Calculated properties

PBEsol run on MnFe2Co4Pt2 (P3m1), -1% biaxial strain in the (0001) plane finished: unit cell dimension a = 2.591 Å, c = 18.46 Å, crystal density = 12.27 g/cm^3, mean nearest-neighbor separation = 2.468 Å, shortest bond length from Fe to its first coordination sphere = 2.440 Å, maximum first-shell bond length around iron = 2.661 Å
LDA run on tetragonal MnRhCoAl (P4̄2m, tetragonal) finished: net magnetic moment μ = 1.0 μB per atom